Computed values

Crystal & Space group & System & Theory & Result \\
\hline
BeZn3S4 & Amm2 & - & DFT (r2SCAN) & min. optical phonon freq. at Γ (imag. as negative) 77.32 1/cm; average ε$_{∞}$ 5.305; mean long-wavelength refractive index 2.303 \\
Zr2GaP & Cmcm & - & DFT-PBEsol & min. optical phonon freq. at Γ (imag. as negative) 70.43 1/cm \\
L12 Pd$_{3}$Sn & - & (110) in-plane biaxial strain of +1% & vdW-DF3-opt1 & min. optical phonon freq. at Γ (imag. as negative) 107.8 1/cm \\
AsFCl2 & Cm & at 3 GPa & rVV10 & min. optical phonon freq. at Γ (imag. as negative) 87.24 1/cm \\
AlGaSnI$_{6}$ & R3, #146 & [1$\bar{1}$00] axis strained uniaxially by +1% & DFT (LDA) & min. optical phonon freq. at Γ (imag. as negative) 29.57 1/cm \\
B$_{3}$N$_{2}$Sb & P3m1, #156 & - & MACE-MPA-0 (machine-learned potential) & min. optical phonon freq. at Γ (imag. as negative) 89.94 1/cm \\
ordered In$_{0.4}$Al$_{0.6}$As & I$\bar{4}$m2, #119 & - & DFT (r2SCAN) & min. optical phonon freq. at Γ (imag. as negative) 50.68 1/cm \\
Pd$_{2}$AgSn$_{2}$ & P3m1, #156 & - & DFT-PBEsol & min. optical phonon freq. at Γ (imag. as negative) 77.47 1/cm; ρ$_{ph}$(300 K) in the ab plane 14.64 micro-ohm cm; phonon resistivity ρ$_{ph}$ parallel to c at room temperature 29.29 micro-ohm cm; EPC constant λ 0.378; average distance an electron travels between collisions at room temperature 9.237 nm \\